Computed values

1. cubic InN, P on the In site, 1 in 16: HSE06 (remark: doubtful: it includes the strain energy of another functional's geometry) substitution energy E_sub 0.17 eV
2. Zn2AuLa3(110) surface (P4/mmm, No. 123), 5.3 Å film: HISS calculated energy band gap 0.00 eV
3. Rh8LaMg3 (Cm, No. 8), neutral missing Rh atom (site 2 of 4), 36-atom cell: r2SCAN+SOC N(E) within ~0.4 eV of EF 0.828 states/eV per atom
4. PdIrHfSc(110) surface (F-43m, No. 216), 6.9 Å film: r2SCAN avg. NN distance rNN 2.734 Å, slab thickness between the outermost nuclei 4.897 Å, minimum interatomic distance 2.626 Å
5. Ga2Ir (P-62m, No. 189): HSE06 N(E) within ~0.2 eV of EF 0.191 states/eV per atom
6. Ti2Ge (I4/mcm, No. 140): MACE-MPA-0 (machine-learned potential) V/N 16.0 Å³ per atom
7. PbLi2O3, (010) surface slab, about 14 Å thick, with Zr for the outermost Pb: HSE06 ionization potential 6.52 eV
8. IrRuTaMg(110) surface (F-43m, No. 216), 19.8 Å film: r2SCAN+D3(BJ)-ATM+SOC (remark: doubtful: it includes the strain energy of another functional's geometry) surface energy σ 2.94 J/m2
9. Al2NiPtTi2(11-20) surface (P-6m2, No. 187), 6.5 Å film: HISS N(E) within ~0.2 eV of EF 0.677 states/eV per atom
10. CdK2O2(010) surface (Pbcn, No. 60), 12.3 Å film: r2SCAN+D3(BJ)-ATM E_vac − E_CBM 1.97 eV
11. 1T-HfSe2: r2SCAN+D3(BJ) a-axis lattice constant 3.751 Å, lattice parameter c 6.210 Å; vs measured: a = 3.733, c = 6.146 Å (C6)
12. Ga5AgMg4(101) surface (P4/mmm, No. 123), 8.9 Å film: HSE06 WF 3.87 eV
13. In4Ni4Ca3(001) surface (I-43m, No. 217), 3.8 Å film: HSE06 N(E) within ~0.2 eV of EF 0.559 states/eV per atom
14. Ba3Si2As4(001) surface (C2/c, No. 15), 9.7 Å film: HSE06 calculated smallest direct gap 1.490 eV
15. Ru5TaSi4(110) surface (P4/mmm, No. 123), 6.2 Å film: HISS N(E) within ~0.2 eV of EF 0.301 states/eV per atom
16. AlGa2ZnBa (I-4m2, No. 119), neutral Ar at an interstitial site, 25-atom cell, from the pure elements: HSE06 (remark: doubtful: it includes the strain energy of another functional's geometry) defect formation enthalpy ΔHf 5.20 eV